- SiMe2(NMe2)2 adsorbed on hydroxylated monoclinic HfO2(-111), with 2.3 terminal OH and 2.3 bridging OH per nm², not dissociated, surface concentration 0.76E14 cm-2: HSE06-D3//r2SCAN+rVV10 (remark: not checked against measurements) E$_{ads}$ (negative for stable adsorption) -1.46 eV
- Co(CO)3(NO) adsorbed on bare RuAl(110), coverage 1.00 per nm², intact: r2SCAN+rVV10 (remark: this method missed its lab check; at best metastable, as a reacted form is lower in r2SCAN+rVV10) E$_{ads}$ (negative for stable adsorption) -4.09 eV
- AlH3(NMe3) adsorbed on bare Rh(111), coverage 1.01 per nm², intact: vdW-DF2 (remark: the same calculation in r2SCAN+rVV10 missed its lab check; partly dissociated, with a bond stretched by over 18%) E$_{ads}$ (negative for stable adsorption) -2.69 eV
- pyridine adsorbed on β-Si3N4(0001) with 6.0 OH and 6.0 NH per nm², not dissociated, surface concentration 0.67E14 cm-2: ωB97M-V//r2SCAN+rVV10 (remark: not checked against measurements; the surface is metastable, as it has a lower form) E$_{ads}$ (negative for stable adsorption) -0.76 eV